Calculated properties

Q: What does optB88-vdW//rev-vdW-DF2 give for adsorbed CH4 on the Al/Cu-terminated (001) facet of the η2 phase of CuAl (lattice parameters a > c > b) (remark: the same calculation in rev-vdW-DF2 missed its lab check)?
A: The adsorption energy, with more negative values meaning stronger binding is -0.17 eV.

Task: estimate the rev-vdW-DF2 result for the H2 adsorbate on the IrAl(110) slab with mixed Al–Ir termination and a pre-existing Cl adlayer of 7.8 atoms/nm² (1.02 nm² cell) (remark: this method missed its lab check on clean surfaces).
Answer: adsorption energy, with more negative values meaning stronger binding -0.05 eV

Q: What does rev-vdW-DF2 give for RhF6(ads) on Zn-precovered Rh(111) with an Zn areal density of 15.9 × 10^14 cm⁻² (1.01 nm² cell) (remark: this method missed its lab check on clean surfaces; it may split as it lands)?
A: The adsorption energy, with more negative values meaning stronger binding is -5.23 eV.

Task: estimate the r²SCAN+rVV10//rev-vdW-DF2 result for atomic I adsorbed on Si-terminated C54-TiSi2(111) precovered with 4.4 CH3CH(CH3)O per nm² (1.36 nm² cell) (remark: the same calculation in rev-vdW-DF2 missed its lab check on clean surfaces; the surface itself rearranges; the layer rearranges into a higher form than its reference, and a lower one may exist; the layer has a lower arrangement that the search missed; the search may have missed a lower arrangement of the layer).
Answer: adsorption energy, with more negative values meaning stronger binding -2.15 eV and change in adsorption energy relative to the clean surface (positive = weaker binding) 0.30 eV

Q: What does optB88-vdW//rev-vdW-DF2 give for Si2H6 on Me-amd-precovered Ni/Si-terminated NiSi(111) (1.9 Me-amd/nm²) (1.54 nm² cell, Me-amd: N,N'-dimethylacetamidinate) (remark: the same calculation in rev-vdW-DF2 missed its lab check on clean surfaces; an adsorbed state may be short-lived; the search may have missed a lower arrangement of the layer)?
A: The adsorption energy, with more negative values meaning stronger binding is -0.60 eV.

Task: estimate the optB88-vdW//rev-vdW-DF2 result for TiCl4* on Al-terminated Al3Ti(110) precovered with 17.1 Al*/nm² (1.4 nm² cell) (remark: the same calculation in rev-vdW-DF2 missed its lab check on clean surfaces; includes a transfer of charge that depends on the cell, and is probably overstated).
Answer: adsorption energy, with more negative values meaning stronger binding -0.68 eV

Q: What does r²SCAN+rVV10//rev-vdW-DF2 give for Si3H8 on Co/Si-terminated CoSi(100) + 1.3 iPr-amd/nm² precoverage (1.56 nm² cell, iPr-amd: N,N'-diisopropylacetamidinate) (remark: the same calculation in rev-vdW-DF2 missed its lab check on clean surfaces; an adsorbate has partly split; an adsorbed state may be short-lived; it may split as it lands; the slab's lower magnetic state isn't used)?
A: The adsorption energy, with more negative values meaning stronger binding is -3.73 eV.

Q: What does HSE06-D3//r²SCAN+rVV10 give for HfCp(NMe2)3 adsorbed on hydroxylated monoclinic HfO2(001), with 7.6 bridging OH per nm² (coverage 0.95 per nm², intact) (remark: not checked against measurements; partly dissociated, with a bond stretched by over 18%; at best metastable, as a reacted form is lower in r2SCAN+rVV10)?
A: The E_ad (negative values indicate attraction to the surface) is -1.57 eV.